Calculated properties

Crystal  Symmetry  Theory  Result  observed
KTlZnSiTe₄  #23  HSE  computed Eg^dir 2.24 eV; computed Eg (with SOC) 1.85 eV; mass density 5.54 g cm⁻³; E_compound − E_competing phases 9 meV/atom  -
Ra₃GaN₃  #176  HSE  computed Eg^dir 0.59 eV; computed Eg (with SOC) 0.48 eV  -
KBaPb₂Hf₂TiTaS₁₂  #2  HSE  computed Eg^dir 1.44 eV  -
La3Ga5HfO14  P321  HSE  computed Eg^dir 5.61 eV  -
Zn2AsI  I-42d  HSE06+D3  computed Eg^dir 2.33 eV; computed Eg (with SOC) 2.13 eV; mass density 5.24 g cm⁻³; E_compound − E_competing phases 15 meV/atom  -
TlGa3Al4I16  P2  HSEsol  computed Eg^dir 3.77 eV; mass density 4.49 g cm⁻³; E_compound − E_competing phases 3 meV/atom  -
HgCd₃Se₄  #215  HSE  computed Eg^dir 1.06 eV  -
Cs₄TlPb₂BiO₆  #160  HSE  computed Eg^dir 2.18 eV; computed Eg (with SOC) 1.69 eV; mass density 6.16 g cm⁻³; E_compound − E_competing phases 0 meV/atom  -
LiMg4Au3Al4O12  C2/m  HSE  computed Eg^dir 2.65 eV; computed Eg (with SOC) 2.16 eV  -
3R-CuRhO₂  -  r2SCANh  computed Eg^dir 2.52 eV; mass density 7.10 g cm⁻³; E_compound − E_competing phases -58 meV/atom  -
YBiTe₃  #166  HSE  computed Eg^dir 1.42 eV  -
Li2MgSc4Si8O24  C2/m  HSE  computed Eg^dir 6.58 eV  -
KGaTe₂  #15  HSE  computed Eg^dir 2.11 eV  -
PbBi₂Te₄  #15  HSE  computed Eg^dir 1.51 eV  -
Te₂O₅  #15  HSE  computed Eg^dir 3.56 eV; mass density 5.90 g cm⁻³; E_compound − E_competing phases 80 meV/atom  Te2O5 (P21): density = 5.69 g/cm³
arsenopyrite-type FeAsSe  -  HSE  computed Eg^dir 1.33 eV  band gap = 0.6 eV (arsenopyrite type, ceramic, thermal gap, from data at 600-900 K, resistivity versus temperature)
In₂SeS  #160  HSE  computed Eg^dir 1.48 eV  -
CuPtO₂  #53  HSE  computed Eg^dir 2.87 eV; computed Eg (with SOC) 2.41 eV  -
Ag2HgSnS4  Pmn21  HSE06+D3  computed Eg^dir 1.12 eV; mass density 5.79 g cm⁻³; E_compound − E_competing phases -8 meV/atom  band gap = 1.32 eV (wurtzite-stannite); Ag2HgSnS4 (orthorhombic): density = 5.774 g/cm³ (calculated from lattice parameters, X-ray)
Cs₃KHf₂O₆  #40  r²SCAN  computed Eg^dir 4.55 eV  -
LaAlS₃  #62  HSE  computed Eg^dir 1.46 eV  -
rock-salt MgSe  #225  HSE  computed Eg^dir 3.61 eV  MgSe (zincblende, F-43m): band gap = 4.0 eV
NiPdO₂  #53  r2SCAN+U  computed Eg^dir 1.19 eV  -